Computed values

Compound	System	Theory	Remark	Log10 of the prefactor in s⁻¹ (including the zero-point term, 900 °C)
amorphous SiOCN with 11% H (modelled as Si40O40N18C10H14)	reaction Si-C + H2S → Si-SH + H-C of one molecule with one Si-C bond, at one 2.03 Å bond picked for a low transition state, with the attacked Si bonded to 1 O, 1 N and 2 C, and the leaving C to 4 Si at angles of 99°, 115° and 116° to the bond	transition-state theory on r2SCAN+rVV10	not checked against measurements; the glass is a bond-switching model; the highest of 2 saddles; no tunnelling or back reaction	12.0